formula	case	theory	remark	electric quadrupole coupling constant C_Q of the O-17 nucleus [MHz]
reduced-density amorphous InGaZnO₄ (ρ = 5.53 g cm⁻³)	O atom (bonded to 1 In, 1 Ga and 2 Zn at 1.91 to 2.15 Å), defect-free, quenched sample 5	HSE06 on r²SCAN geometries	such values missed their lab check; a learned potential made the glass	2.08